First-principles data

DFT-r2SCAN predicts that the (110) surface of TiRuRhGa (space group F-43m) (ending in TiRuRhGa over TiRuRhGa) has a scalar surface stress ½ Tr f (positive if tensile) of 3.0 N/m. DFT-r2SCAN gives the (100) Sc<sub>3</sub>AsTe surface (space group P2<sub>1</sub>/m, monoclinic) (outermost layer Sc, subsurface Te) a scalar surface stress ½ Tr f (positive if tensile) of 0.3 N/m. r²SCAN+U gives the (001) surface of AgFe(SO4)2 (space group C2/m) (ending in half a plane of Ag over O) a scalar surface stress ½ Tr f (positive if tensile) of -0.2 N/m. DFT-r2SCAN predicts that the (110) Sc<sub>3</sub>GaC surface (space group Pm-3m, cubic) (outermost layer half a layer of Sc, subsurface ScGaC) has a scalar surface stress ½ Tr f (positive if tensile) of 1.3 N/m. r²SCAN+U predicts that the (111) surface of Sc2CrF8 (space group C2/m) (ending in F over F and F) has a scalar surface stress ½ Tr f (positive if tensile) of 0.9 N/m. DFT-r2SCAN gives the (10-10) GdZnTl surface (space group P6<sub>3</sub>/mmc, hexagonal) (outermost layer ZnTl, subsurface 2 Gd) a scalar surface stress ½ Tr f (positive if tensile) of 2.2 N/m. DFT-r2SCAN gives the (110) surface of tetragonal WSi2 (space group I4/mmm) (ending in WSi2 over WSi2) a scalar surface stress ½ Tr f (positive if tensile) of 2.4 N/m. DFT-r2SCAN gives the (10-1) Ca<sub>2</sub>ScTaO<sub>6</sub> surface (space group P2<sub>1</sub>/m, monoclinic) (outermost layer CaO<sub>2</sub>, subsurface Ca) a scalar surface stress ½ Tr f (positive if tensile) of -0.2 N/m. DFT-r2SCAN gives the (100) cubic Laves phase ZrCo<sub>2</sub> surface (outermost layer half a layer of Zr, subsurface 2 Co) a scalar surface stress ½ Tr f (positive if tensile) of 1.3 N/m. DFT-r2SCAN predicts that the (001) Rh<sub>2</sub>B surface (space group Pnma, orthorhombic) (outermost layer Rh, subsurface RhB) has a scalar surface stress ½ Tr f (positive if tensile) of 3.0 N/m. DFT-r2SCAN gives the (001) Ruddlesden-Popper SrLa<sub>2</sub>Al<sub>2</sub>O<sub>7</sub> surface (outermost layer O, subsurface La) a scalar surface stress ½ Tr f (positive if tensile) of 2.5 N/m. DFT-r2SCAN gives the (001) NbNi<sub>4</sub>P<sub>16</sub> surface (space group C2/c, monoclinic) (outermost layer half a layer of Nb, subsurface P) a scalar surface stress ½ Tr f (positive if tensile) of 1.1 N/m. DFT-r2SCAN gives the (101) Nb<sub>6</sub>MoMn surface (space group I4/mmm, tetragonal) (outermost layer half a layer of Mn, subsurface Nb) a scalar surface stress ½ Tr f (positive if tensile) of 2.6 N/m. DFT-r2SCAN gives the (0001) surface of KYbS2 (space group R-3m) (ending in half a plane of K over S) a scalar surface stress ½ Tr f (positive if tensile) of -0.1 N/m. r²SCAN+rVV10 gives the (111) surface of YTe2 (space group P4/nmm) (ending in Y over Te) a scalar surface stress ½ Tr f (positive if tensile) of 1.7 N/m. r²SCAN+rVV10 gives the (110) surface of TeO2 (space group Pmc21) (ending in O over TeO) a scalar surface stress ½ Tr f (positive if tensile) of 0.6 N/m. DFT-r2SCAN predicts that the (10-10) surface of DyAgPb (space group P63mc) (ending in AgPb over 2 Dy) has a scalar surface stress ½ Tr f (positive if tensile) of 1.4 N/m. DFT-r2SCAN gives the (001) surface of Cu3AsS4 (space group I-42m) (ending in half a plane of Cu over 2 S) a scalar surface stress ½ Tr f (positive if tensile) of -0.1 N/m. DFT-r2SCAN predicts that the (10-10) Zr<sub>5</sub>AlPb<sub>3</sub> surface (space group P6<sub>3</sub>/mcm, hexagonal) (outermost layer Pb, subsurface Zr) has a scalar surface stress ½ Tr f (positive if tensile) of 2.4 N/m. DFT-r2SCAN gives the (110) SrSi<sub>6</sub> surface (space group Cmcm, orthorhombic) (outermost layer 2 Si, subsurface 2 Si and Sr) a scalar surface stress ½ Tr f (positive if tensile) of -0.3 N/m. DFT-r2SCAN predicts that the (100) CsCl-type TiIr surface (outermost layer half a layer of Ti, subsurface Ir) has a scalar surface stress ½ Tr f (positive if tensile) of 6.0 N/m. DFT-r2SCAN gives the (102) surface of V5SiC2 (space group I4/mcm) (ending in C over V) a scalar surface stress ½ Tr f (positive if tensile) of 1.9 N/m. r²SCAN+rVV10 predicts that the (100) ordered Cd<sub>0.6</sub>Zn<sub>0.4</sub>Te<sub>0.2</sub>Se<sub>0.8</sub> surface (space group Imm2, orthorhombic) (outermost layer Cd<sub>3</sub>Zn<sub>2</sub>TeSe<sub>4</sub>, subsurface Cd<sub>3</sub>Zn<sub>2</sub>TeSe<sub>4</sub>) has a scalar surface stress ½ Tr f (positive if tensile) of 0.5 N/m. r²SCAN+rVV10 predicts that the (100) K<sub>3</sub>Ta<sub>2</sub>S<sub>11</sub> surface (space group C2/c, monoclinic) (outermost layer K, subsurface S and S) has a scalar surface stress ½ Tr f (positive if tensile) of 0.1 N/m.